Simulation summary

Li2Ni3SbO8 [R-3m, no. 166], (0001) in-plane biaxial strain of +4.5% | MACE-MPA-0 (machine-learned potential) | mean atomic volume: 11.1 Å³ per atom
Ti4CrN5 [Immm, no. 71] | PBEsol | density ρ: 5.703 g/cm3 | mean distance to the closest neighbouring atom: 2.075 Å | a-axis lattice constant: 2.967 Å | b lattice parameter: 4.185 Å | c-axis length: 14.70 Å | ⟨dNN⟩ (Cr site, 6-fold coordination): 2.070 Å